(100) tetragonal La2SrS2F4 surface [I4/mmm], 8.0 Å thick film by HSE06 -> ionization potential 5.56 eV
Ca2SnSe4 [Pbam], (010) surface, 11.7 Å film by TASK -> ionization potential 5.33 eV
trigonal Mn2CdBr6 [P-31m], nanosheet, 1L nanosheet by BEEF-vdW -> ionization potential 6.50 eV
(100) tetragonal SnZrO4 surface [I-4m2], 9.9 Å thick film by HISS+SOC -> ionization potential 8.09 eV
InRuO4, (001) thin film, with a thickness of about 8 Å, orientation given in the ordered crystal's own axes by r2SCAN (remark: not the ground state; doubtful) -> ionization potential 5.86 eV
(001) monoclinic WZn2O4 surface [C2/c], 10.8 Å thick film by SOGGA (remark: doubtful: the cells may differ in a second way, such as a distortion that only some of them made, so their differences needn't come from the stated change) -> ionization potential 5.07 eV
LuScS2Br2 [Pmm2], sheet, 2 layers by HSE06+D3(BJ) (remark: doubtful) -> ionization potential 7.45 eV
Ca2MgO3 [P-3m1], (11-20) surface, 8.1 Å film by PBEsol -> ionization potential 3.85 eV
(100) tetragonal ordered Hg0.75Zn0.25Te surface [I-42m], 9.6 Å thick film by r²SCAN+D3(BJ)-ATM -> ionization potential 5.42 eV
NbRb2O3F, (100) thin film, thickness ≈ 10 Å, Cs substituted for the outermost Rb by PBEsol -> ionization potential 3.65 eV
monoclinic ordered Sb2S0.5Te2.5 [Cm], nanosheet, 1L nanosheet by rVV10 (remark: doubtful) -> ionization potential 5.16 eV
(101) tetragonal Y2Ba3O6 surface [I4/mmm], 8.5 Å thick film by r2SCAN -> ionization potential 4.21 eV
ZrGeSSe3 [Cmc21], sheet, 2 layers by r²SCAN+D3(BJ) -> ionization potential 5.22 eV
β-TeI, nanosheet, 1L nanosheet by rVV10 -> ionization potential 5.87 eV
CaHfO3 [R-3], (11-20) surface, 11.0 Å film by HISS -> ionization potential 7.66 eV
(100) orthorhombic B2NP surface [Pmn21], 7.2 Å thick film by HSE06 -> ionization potential 6.21 eV